{"formula": "magnesium oxide", "case": "La at the Mg position", "xc": "r²SCAN", "distance from the La atom to its nearest neighbour, O (charge +1) [Å]": 2.28, "displacement of the La atom from the lattice site (charge +1) [Å]": 0.01}
{"formula": "reaction MoO2Br2(g) + 5 SiH2I2(g) → MoSi2(s) + SiBr2(g) + 2 SiO(g) + 5 H2(g) + 5 I2(g)", "xc": "r2SCAN+rVV10//rev-vdW-DF2", "remark": "this method missed its lab check, putting depositions too far uphill", "electronic reaction energy [eV]": 9.69, "reaction free energy with each gas at 1 bar (200 °C) [eV]": 5.55, "reaction free energy with each gas at 1 bar (300 °C) [eV]": 4.76, "reaction free energy with each gas at 1 bar (400 °C) [eV]": 3.97}
{"formula": "monoclinic HfO2", "sg": "P21/c", "case": "Cu on Hf's site, charge 0, spin 1/2, about C1 symmetry, nucleus: O with 2 Hf at 2.06 to 2.09 Å and 1 O at 2.35 Å, with the most spin", "xc": "HSE", "remark": "a lower, rearranged state exists", "isotropic ¹⁷O hyperfine coupling a [MHz]": -45.8, "axial ¹⁷O hyperfine coupling b (A∥ = a + 2b) [MHz]": -119, "quadrupole coupling eQVzz/h of ¹⁷O [MHz]": -13.1, "field-gradient asymmetry η": 0.27, "net spin on the atom (in its Voronoi cell) [electrons]": 0.775, "net s spin on the atom (in its PAW sphere) [electrons]": 0.011}
{"formula": "interstitial H in amorphous In-Ga-Zn-O with an In:Ga:Zn atomic ratio of 2:1:1", "case": "171-atom supercell, sample 4", "xc": "HISS", "remark": "a learned potential made the glass; not checked against measurements", "transition level below conduction band (+1/-1, between each charge's most stable site, counting only the hydride at -1) [eV]": -0.59, "transition level below conduction band (+1/-1, between each charge's most stable site) [eV]": -0.35}
{"formula": "disilicon dinitride oxide", "sg": "Cmc21, #36", "case": "O vacancy, spin-polarized, total moment 1 μB at charge state -1 and 0 μB at charge state -2", "xc": "DD-r2SCAN", "remark": "a lower electronic state was found; such barriers missed their lab check, and real ones can be far lower", "classical capture barrier from the configuration-coordinate curves (electron capture at charge -1) [eV]": 0.08, "Marcus capture barrier (electron capture at charge -1) [eV]": 0.10}
{"formula": "bulk YF3", "sg": "Pnma", "case": "etch reaction YF3(s) + 2 H2(g) → YH2F(g) + 2 HF(g)", "xc": "rev-vdW-DF2//r2SCAN+rVV10", "remark": "only r2SCAN+rVV10 has a lab check's verdict", "overall reaction energy per atom removed [eV]": 8.95}
{"formula": "methyl-terminated OSG (SiCOH) with Me/Si ≈ 0.33 (Si30C10O55H30 cell)", "case": "one H2 molecule, bottleneck of one cell, d(center–nearest atom) = 2.01 Å in the unperturbed host, guest–host d_min = 2.19 Å for H···H", "xc": "r2SCAN+rVV10", "remark": "not checked against measurements; the glass is a bond-switching model", "barrier to permeation (highest point of the easiest path through the glass, relative to the free gas) [eV]": 0.03, "barrier to diffusion (highest point of the easiest path through the glass, relative to the lowest site) [eV]": 0.14, "zero-point correction to the barrier to permeation [eV]": 0.06}
{"formula": "oxygen-vacancy–hydrogen complex near the interface of an amorphous HfO2 film on amorphous In3GaZn2O8", "case": "0.0 Å into the a-HfO2 from interface 2", "xc": "HSE", "remark": "one site in one model; shallow levels aren't counted; the passivant doesn't stay bonded at the defect; includes a wider rearrangement of the stack", "stable charge across the gap of amorphous In3GaZn2O8 [e]": 3}
{"formula": "reduced-density amorphous InGaZnO4 (ρ = 5.24 g cm⁻³)", "case": "Ga atom (bonded to 4 O at 1.81 to 1.86 Å), melt-quench model no. 5, without defects", "xc": "r2SCAN with semicore states", "remark": "such values missed their lab check; a learned potential made the glass", "quadrupole coupling C_Q of ⁷¹Ga [MHz]": -15.4}
{"formula": "zirconium nitride", "sg": "Fm-3m, #225", "case": "unsupported (100) film with a thickness of 0.46 nm, made, [011] transport, 2 ML slab, 300 K", "xc": "PBEsol on rescaled r2SCAN geometries", "remark": "not checked against measurements", "ballistic conductance per width [G₀/nm]": 7.76, "ballistic conductance per cross-sectional area [×10¹⁵ S/m²]": 1.32, "ratio to the bulk's ballistic conductance per area": 1.15, "ratio to the bulk's conductivity (at the same constant relaxation time)": 0.920}
{"formula": "Al0.75Sc0.25N:Lu (8.33 cat%), layered hexagonal structure with the layers fixed flat", "case": "fully relaxed, single Al32Sc12Lu4N48 SQS", "xc": "HSE06 on r2SCAN+rVV10 geometries", "remark": "not checked against measurements", "highest filled level relative to the wurtzite phase's (aligned at the anions) [eV]": 1.32, "lowest empty level relative to the wurtzite phase's (aligned at the anions) [eV]": -0.53}
{"formula": "clean NiAl(110) slab", "case": "C atom (bonded to O and Ni, and to Ni of the surface; one of 2 alike) of intact adsorbed Ni(CO)4, adsorbed at an areal density of 1.08/nm²", "xc": "r2SCAN on r2SCAN+rVV10 geometries", "remark": "partly dissociated, with a bond stretched by over 18%; at best metastable, as a reacted form is lower", "Bader charge of C (ground state) [e]": 0.80, "Bader charge of C (with the core hole, counting its charge) [e]": 0.08, "adsorbate's gain of Bader electrons with the core hole (which overstates the charge transfer)": 1.09}